First-principles data

RbCa2Cl5 (Immm), at 1.5 GPa by HSE06+BSE → binding energy of the lowest direct exciton 0.962 eV, energy of the lowest bright exciton 5.594 eV, refractive index at 589 nm with excitons 1.833
Ba2SrV2O8 (R-3m) by HSE06+BSE → binding energy of the lowest direct exciton 1.980 eV, energy of the lowest bright exciton 4.048 eV, refractive index at 589 nm with excitons 1.992
Rb$_2$YScS$_4$ (No. 164) by G0W0+BSE → binding energy of the lowest direct exciton 0.709 eV, energy of the lowest bright exciton 3.626 eV, refractive index at 589 nm with excitons 2.293
SiO2 (Ibam), -2.4% biaxial strain in the (010) plane by HSE06+BSE → binding energy of the lowest direct exciton 1.084 eV, refractive index at 589 nm with excitons 1.608; vs experiment: unstrained SiO2 (amorphous, fused silica glass): refractive index 1.458 (at 589 nm); unstrained SiO2 (α-quartz, P3121): exciton binding energy 0.6 eV (single crystal, approximate, absorption edge minus first exciton peak)
potassium niobium oxide (No. 148) by HSE06+BSE → binding energy of the lowest direct exciton 1.349 eV, energy of the lowest bright exciton 4.477 eV, refractive index at 589 nm with excitons 2.074; vs experiment: KNbO3 (Amm2): refractive index 2.2 (single crystal, at 633 nm)
lutetium tantalate (No. 13), at the lattice parameters of GaTaO$_4$ by HSE06+BSE (remark: doubtful) → binding energy of the lowest direct exciton 0.682 eV, refractive index at 589 nm with excitons 2.252
H$_2$Sb$_2$ZrO$_6$ (No. 164) by HSE06+BSE → binding energy of the lowest direct exciton 0.951 eV, energy of the lowest bright exciton 4.303 eV, refractive index at 589 nm with excitons 1.979
SbAlF$_6$ (No. 148) by HSE06+BSE → binding energy of the lowest direct exciton 1.205 eV, energy of the lowest bright exciton 4.845 eV, refractive index at 589 nm with excitons 1.694
CsKZrF6 (P312) by HSE06+BSE → binding energy of the lowest direct exciton 3.856 eV, energy of the lowest bright exciton 6.037 eV, refractive index at 589 nm with excitons 1.492
sodium zinc arsenate (No. 82) by HSE06+BSE → binding energy of the lowest direct exciton 0.884 eV, energy of the lowest bright exciton 4.387 eV, refractive index at 589 nm with excitons 1.755
YScNb$_2$O$_8$ (No. 82) by HSE06+BSE → binding energy of the lowest direct exciton 0.714 eV, energy of the lowest bright exciton 4.701 eV, refractive index at 589 nm with excitons 2.295
InSbF$_6$ (No. 12) by HSE06+BSE → binding energy of the lowest direct exciton 0.966 eV, energy of the lowest bright exciton 3.934 eV, refractive index at 589 nm with excitons 1.837
NaKH2 (R3m) by HSE06+BSE → binding energy of the lowest direct exciton 1.289 eV, energy of the lowest bright exciton 3.437 eV, refractive index at 589 nm with excitons 2.091
tetragonal scheelite lutetium niobate by HSE06+BSE (remark: doubtful) → binding energy of the lowest direct exciton 0.788 eV, energy of the lowest bright exciton 4.956 eV, refractive index at 589 nm with excitons 2.244
CaTiF6 (Fm-3m), +1% uniaxial strain along [110] by HSE06+BSE → binding energy of the lowest direct exciton 3.773 eV, energy of the lowest bright exciton 4.504 eV, refractive index at 589 nm with excitons 1.564
Sc$_6$WO$_{12}$ (No. 148), under +5.4% shear between [1-100] and [0001] by HSE06+BSE → binding energy of the lowest direct exciton 1.030 eV, energy of the lowest bright exciton 4.319 eV, refractive index at 589 nm with excitons 2.307
Al$_2$TeSe$_4$ (No. 87), uniaxial strain ε = -2% along [110] by G0W0+BSE (remark: doubtful: the k-mesh, or the interpolation on it, may be too coarse) → binding energy of the lowest direct exciton 0.382 eV
SrCdH2O2F2 (Pm), on the lattice of CaCdH2O2F2 by HSE06+BSE → binding energy of the lowest direct exciton 1.051 eV, energy of the lowest bright exciton 4.156 eV, refractive index at 589 nm with excitons 1.675
barium aluminum tantalate (No. 225), pressurized to 5 GPa by G0W0+BSE → binding energy of the lowest direct exciton 0.739 eV, refractive index at 589 nm with excitons 2.189
BeCN$_2$ (No. 122) by G0W0+BSE → binding energy of the lowest direct exciton 1.059 eV, energy of the lowest bright exciton 5.885 eV, refractive index at 589 nm with excitons 1.920
BaMg2O3 (Immm), -2.25% biaxial strain in the (010) plane, other dimensions held by HSE06+BSE → binding energy of the lowest direct exciton 0.605 eV, refractive index at 589 nm with excitons 2.012
CsI$_2$ (No. 12) by G0W0+BSE → binding energy of the lowest direct exciton 1.145 eV
LuInB2O6 (R-3) by HSE06+BSE (remark: doubtful) → binding energy of the lowest direct exciton 0.698 eV, refractive index at 589 nm with excitons 1.923
tellurium dioxide (No. 43), under +3% shear between [100] and [010] by HSE06+BSE → binding energy of the lowest direct exciton 0.651 eV, energy of the lowest bright exciton 4.517 eV, refractive index at 589 nm with excitons 2.299; vs experiment: unstrained TeO2 (phase not stated): refractive index 2.26 (single crystal, at 630 nm, anomalous Bragg diffraction geometry)
LiGeTaO$_5$ (No. 15) by HSE06+BSE → binding energy of the lowest direct exciton 0.788 eV, energy of the lowest bright exciton 4.500 eV, refractive index at 589 nm with excitons 2.033
monoclinic indium niobate by HSE06+BSE → binding energy of the lowest direct exciton 0.769 eV, energy of the lowest bright exciton 4.268 eV, refractive index at 589 nm with excitons 2.262
BaCN2 (R-3m) by HSE06+BSE → binding energy of the lowest direct exciton 1.318 eV, energy of the lowest bright exciton 4.341 eV, refractive index at 589 nm with excitons 1.945
KAlSiO$_4$ (No. 82), (110) biaxial strain, ε = +2.4% by HSE06+BSE → binding energy of the lowest direct exciton 1.100 eV, refractive index at 589 nm with excitons 1.583; vs experiment: unstrained KAlSiO4 (kaliophilite): refractive index 1.532 (at 589 nm)
CaOBr (No. 12) by HSE06+BSE → binding energy of the lowest direct exciton 2.771 eV
CdH$_4$O$_2$Br$_2$ (No. 12) by G0W0+BSE → binding energy of the lowest direct exciton 0.697 eV, refractive index at 589 nm with excitons 1.741
CaAsO2Cl (P21/m) by HSE06+BSE → binding energy of the lowest direct exciton 1.052 eV, energy of the lowest bright exciton 4.511 eV, refractive index at 589 nm with excitons 2.078
monoclinic wolframite scandium niobate by HSE06+BSE → binding energy of the lowest direct exciton 0.647 eV, energy of the lowest bright exciton 4.646 eV, refractive index at 589 nm with excitons 2.348